Calculated properties

[rev-vdW-DF2] clean Cu(100) single-crystal surface, ordered monolayer of the phosphonic acid C4H11O3P (R-PO(OH)2 → RPO3* + H2, R = butyl), coverage 4.51 molecules nm⁻², 2 per surface cell (remark: this kind of calculation missed its lab check; such tilts were far too large): mean tilt of the tails from the surface normal = 41.5 degrees
[rev-vdW-DF2] bare α-Al₂O₃(0001) slab, ordered monolayer of the amine C10H6F17N (R-NH2 → RNH2*, R = 1H,1H,2H,2H-perfluorodecyl), coverage 2.04 molecules nm⁻², 2 per surface cell (remark: this kind of calculation missed its lab check; such tilts were far too large): mean tilt of the tails from the surface normal = 60.5 degrees